Calculated properties

Formula & Space group & System & Theory & Remark & Result \\
\hline
amorphous SiO$_2$ with 4.1 OH groups/nm² & - & F atom (in FXe; bonded to Xe) of reacted XeF2 (split into FXe (on O) and F (on Si)), at a coverage of 0.69/nm² & r2SCAN ΔSCF on r2SCAN+rVV10 geometries & its lab check passed, but had no case like this; one small patch, and a learned potential made the glass; the surface is metastable, as it has a lower form; other products may be lower; less sure, as electrons probably drifted into a level that the hole pulls down & core-level F 1s binding energy (from the vacuum level of the adsorbate-free surface, calibrated to one measured line) 690.01 eV \\
an isolated pair of neutral As and Tc atoms & - & lowest electronic state found, the interaction energy over the bare nuclei's repulsion & scalar-relativistic r2SCAN & not checked against measurements & screening function (0.7 Å apart) 0.0224; screening function (0.8 Å apart) 0.0156; screening function (0.9 Å apart) 0.0111 \\
Ti(0001) with one Ti atom 2.2 Å below the surface replaced by Cl & - & Cl shifts off the site during geometry optimization & rev-vdW-DF2 & magnetic, but relaxed without spin; a whole plane shifted sideways, so it may depend on the slab's size; metastable, as a structure with a displaced host atom lies lower & height of Cl above the clean surface's top atoms -2.65 Å; displacement of Cl from the lattice site 0.84 Å; distance from Cl to the nearest Ti 2.41 Å; Bader charge of Cl -1.18 e; largest displacement of a host atom 1.40 Å \\
TiSi (titanium silicide) & Pnma & (011) facet, outer planes as cut: Ti2/Si2/Si2/Ti2 at depths of 0.0/0.8/1.4/2.2 Å, axes: 6.5 × 3.6 × 5.0 Å & rev-vdW-DF2 & not checked against measurements & surface energy 2.3 J/m² \\
reduced-density amorphous InGaZnO$_4$ (ρ = 4.75 g cm⁻³) & - & O atom (bonded to 1 In and 2 Ga at 1.81 to 2.07 Å), melt-quench model no. 4, without defects & r2SCAN with semicore states & such values missed their lab check; a learned potential made the glass & quadrupole coupling C_Q of ¹⁷O 6.04 MHz \\
MoCl$_5$⁻ + OH dissociation channel of gas-phase MoCl$_5$(OH)⁻ & - & - & ωB97M-V//ωB97X-D3(BJ) & not checked against measurements; far from the other functionals & dissociation energy at 0 K 2.23 eV \\
nitrogen incorporated in place of oxygen in an amorphous In-Zn-O network (In-to-Zn ratio of 1 to 5) & - & at the oxygen position bound to zinc at 1.90, 1.91 and 1.92 Å and to indium at 2.30 Å before defect formation & HSE06 & a learned potential made the glass; not checked against measurements, and a related check on crystals missed; a single hole may be bound too weakly; one site in one model; may include the glass's own relaxation & effective correlation energy U -0.02 eV \\
SiO2 on Si(001) (model 2) & - & Si atom (bonded to 4 Si at 2.33 to 2.44 Å; 1.3 Å from the defect's centre; 1.5 Å into the Si from the interface) at an O vacancy (charge 0; 0.9 Å into the Si from the interface) in a stack & HSE06 ΔSCF & atoms' shifts narrowly missed their lab check; one small model of the interface; the frozen core made Si's shifts 12% too large in test molecules & core-level Si 2p binding-energy shift (relative to the same atom without the defect) -0.77 eV \\
bixbyite In2O3 & Ia-3 & Cr on In's site, on the In site with 6 O neighbours at a mean 2.18 Å, net spin 2 μB at charge +1 and 3 μB at charge 0, in a metastable form at charge +1 & HISS & the host also self-traps holes; such values missed their lab check & vertical emission energy if radiative (hole capture at charge 0) 0.07 eV; vertical photoionization energy (hole release from charge +1) 2.12 eV \\
β-Si$_3$N$_4$(0001) bearing 6.0 NH$_2$ groups and 6.0 NH groups per nm² & - & reaction N-MoCl4* + NH3 → N-MoCl3(NH2)* + HCl (co-reactant's ligand exchange; following N-H* + MoCl5 → N-MoCl4* + HCl; the grafted Mo is bonded to one N of the surface; one surface proton has also moved), surface supercell of 1.50 nm² & HSE06-D3(BJ)//r2SCAN+rVV10 & r2SCAN+rVV10 missed its lab check on barriers & activation barrier (from the adsorbed state) 1.33 eV; transition-state energy (relative to the separated reactants) 0.49 eV \\
tetragonal (P42/nmc) Hf0.5Zr0.5O2 with Dy on 18.8% of the cation sites and compensating vacancies on 4.69% of the O sites & - & stress-free, one quasi-random Hf13Zr13Dy6O61 cell & HSE06 on r2SCAN+rVV10 geometries & not checked against measurements; the polar phase is strongly distorted; a more distorted form of the stress-free polar phase is lower; the tetragonal cell is distorted, and is tetragonal only on average; nearer to cubic than to tetragonal; 4f levels left out & highest filled level relative to the polar Pca21 phase's (aligned at the anions) -0.02 eV; lowest empty level relative to the polar Pca21 phase's (aligned at the anions) 0.24 eV \\
AlN(0001), with three F for every four top Al atoms & - & reaction Al* + F* + Sn(acac)2(g) → Al(acac)* + SnF(acac)(g) at a top Al atom (originally bonded to 3 N and 3 F), cell area 1.33 nm² & ωB97M-V//r2SCAN+rVV10 & not checked against measurements; the polar slab has an unscreened field & reaction energy of the ligand's uptake -2.35 eV \\
gas-phase dissociation GeH2(NMe3)⁺ → GeH2⁺ (as loosely held pieces) + NMe3 & - & - & ωB97M-V//ωB97X-D3(BJ) & not checked against measurements & dissociation energy at 0 K 2.92 eV \\
gaseous RhCl(CO)3 & - & name: tricarbonylchlororhodium & r2SCAN-D4//ωB97X-D3(BJ) & not checked against measurements & vertical ionization energy 9.29 eV; adiabatic ionization energy 9.23 eV; vertical electron affinity 1.33 eV; adiabatic electron affinity 1.85 eV; anion vertical detachment energy 2.62 eV \\
reaction RuCl2Br(g) + e⁻ → RuCl2⁺(g) + Br⁻(g) + e⁻ & - & - & r2SCAN-D4//ωB97X-D3(BJ) & not checked against measurements & thermochemical threshold energy at 0 K 8.44 eV \\
adlayer of acac on Mo(111) & - & 1.2 nm² cell, acac: acetylacetonate & rev-vdW-DF2 & not checked against measurements & mean formation energy per adsorbate (0.8 per nm², against CH4(g), H2O(g) and H2(g)) 2.35 eV; mean formation energy per adsorbate (1.7 per nm², against CH4(g), H2O(g) and H2(g)) 2.35 eV; mean formation energy per adsorbate (2.5 per nm², against CH4(g), H2O(g) and H2(g)) 2.58 eV; mean formation energy per adsorbate (3.3 per nm², against CH4(g), H2O(g) and H2(g)) 2.91 eV; mean formation energy per adsorbate (4.2 per nm², against CH4(g), H2O(g) and H2(g)) 3.49 eV \\